formula	space group	theory	result
Ba3SrNb2O9	No. 194	r²SCAN+SOC	valence spin splitting 0.00 meV; valence spin splitting coefficient α 0.00 eV Å; conduction spin splitting 0.00 meV; conduction spin splitting coefficient α 0.00 eV Å
Li2SnBr4	No. 12	r²SCAN+SOC	valence spin splitting 0.00 meV; valence spin splitting coefficient α 0.00 eV Å; conduction spin splitting 0.00 meV; conduction spin splitting coefficient α 0.00 eV Å
VOF3	No. 6	r²SCAN+SOC	valence spin splitting 0.00 meV; conduction spin splitting 0.00 meV
CaAl12Si4O27	P-3	r²SCAN+SOC	valence spin splitting 0.00 meV; valence spin splitting coefficient α 0.00 eV Å; conduction spin splitting 0.00 meV; conduction spin splitting coefficient α 0.00 eV Å
C12H18Cl4N2	No. 2	r²SCAN+SOC	valence spin splitting 0.00 meV; valence spin splitting coefficient α 0.00 eV Å; conduction spin splitting 0.00 meV; conduction spin splitting coefficient α 0.00 eV Å
NaCaPO4	No. 63	r²SCAN+SOC	valence spin splitting 0.00 meV; valence spin splitting coefficient α 0.00 eV Å; conduction spin splitting 0.00 meV; conduction spin splitting coefficient α 0.00 eV Å
C12H20O5	C2	r²SCAN+SOC	valence spin splitting 0.00 meV; conduction spin splitting 0.00 meV
C7H9NO2	P-1	r²SCAN+SOC	valence spin splitting 0.00 meV; valence spin splitting coefficient α 0.00 eV Å; conduction spin splitting 0.00 meV; conduction spin splitting coefficient α 0.00 eV Å
AuSbSe3	No. 12	r²SCAN+SOC	valence spin splitting 0.00 meV; valence spin splitting coefficient α 0.00 eV Å; conduction spin splitting 0.00 meV; conduction spin splitting coefficient α 0.00 eV Å
TlSr2AtO6	No. 146	r²SCAN+SOC	valence spin splitting 2 meV; valence spin splitting coefficient α 0.08 eV Å; conduction spin splitting 5 meV; conduction spin splitting coefficient α 0.22 eV Å
C16H13BrO2	No. 4	r²SCAN+SOC	valence spin splitting 3 meV; valence spin splitting coefficient α 0.06 eV Å; conduction spin splitting 0.00 meV
KAuF4	No. 140	r²SCAN+SOC	valence spin splitting 0.00 meV; valence spin splitting coefficient α 0.00 eV Å; conduction spin splitting 0.00 meV; conduction spin splitting coefficient α 0.00 eV Å